Computed values

orthorhombic Ti₂TaGe₂Si₄ (space group C222) / DFT-r2SCAN / room-temperature resistivity: 14.3 μΩ·cm
InHfZn (space group I4mm) / DFT-r2SCAN / room-temperature resistivity: 20.4 μΩ·cm
CoAl4 (space group I4/mmm) / DFT-PBEsol / room-temperature resistivity: 8.4 μΩ·cm
In2AlP2As (space group P-3m1) / DFT-r2SCAN / room-temperature resistivity: 52.6 μΩ·cm
tetragonal IrCu (space group P4mm) / DFT-r2SCAN / room-temperature resistivity: 18.1 μΩ·cm
cubic CaIn₃ (space group Pm3̄m) / DFT-PBEsol / room-temperature resistivity: 10.7 μΩ·cm
gamma2′-CdAu, in the unit cell of ZrAu / DFT-PBEsol / room-temperature resistivity: 8.1 μΩ·cm
trigonal BaLuPd₂Ga₂ (space group P3̄m1) / DFT-r2SCAN / room-temperature resistivity: 39.2 μΩ·cm
orthorhombic HfNbSi (space group Ima2) / DFT-r2SCAN / room-temperature resistivity: 30.1 μΩ·cm
tetragonal CaPtGa₆ (space group P4/mmm) / DFT-PBEsol / room-temperature resistivity: 18.9 μΩ·cm
C14 Be₂W / DFT-PBEsol / room-temperature resistivity: 33.2 μΩ·cm
TaMo2Si6 (space group C222) / DFT-r2SCAN / room-temperature resistivity: 49.4 μΩ·cm
tetragonal RhPt (space group P4/mmm) / DFT-r2SCAN / room-temperature resistivity: 7.3 μΩ·cm
tetragonal YNiSi (space group P4/nmm) / DFT-r2SCAN / room-temperature resistivity: 76.0 μΩ·cm
hexagonal Ti₂AgPdGa₂ (space group P6̄m2) / DFT-PBEsol / room-temperature resistivity: 33.6 μΩ·cm
Nb2Ga (space group I4/mmm) / DFT-PBEsol / room-temperature resistivity: 42.6 μΩ·cm